We ran TM on a W atom occupying a Nb lattice site (site 1 of 2) in hexagonal Nb4ZnAlC2 (No. 187) (1 in 16) and found that its electronic density of states near the Fermi level (within about 0.4 eV) is 0.451 states/eV per atom.